First-principles data

We ran HSE06+BSE on ScNaNbVO7 (P1) and found that its binding energy of the lowest direct exciton is 1.692 eV, its energy of the lowest bright exciton is 3.689 eV and its refractive index at 589 nm with excitons is 2.123.